Computed values

Sr on the Hf site in monoclinic hafnium oxide (spin magnetic moments of 0 and 1 μB in charge states 0 and -1, respectively, metastable in charge state -1) was studied in HISS (remark: one charge is never the lowest (negative U); the carrier changes its orbital on the way; one vibration describes it poorly; the host also self-traps holes; from an extrapolated curve; such barriers missed their lab check, and real ones can be far lower), where its ΔE_b for h⁺ capture (Marcus), initial charge state -1 equals 0.17 eV.

the gas-phase dissociation AuMe(CO) → Au(CO) + CH3 was studied in r2SCAN-D4//ωB97X-D3(BJ) (remark: not checked against measurements), where its bond dissociation energy at 0 K equals 3.30 eV.

Within rev-vdW-DF2, I2 adsorbed on Si-terminated tetragonal WSi2(112) (remark: this method missed its lab check; some starts fell apart, so it may be short-lived) is found to have an adsorption energy, with more negative values meaning stronger binding of -1.25 eV and an energy of formation from HI(g) and H₂(g) of -1.23 eV.

Within ωB97M-V//r2SCAN+rVV10, RuO₄ on dried a-SiO₂, free OH density 1.4 × 10¹⁴ cm⁻², with strained, exposed Si (non-dissociative adsorption, θ = 0.69 nm⁻²) (remark: the same calculation in r2SCAN+rVV10 missed its lab check; one small patch, and a learned potential made the glass; the surface is metastable, as it has a lower form) is found to have an E_ad (negative values indicate attraction to the surface) of -0.71 eV.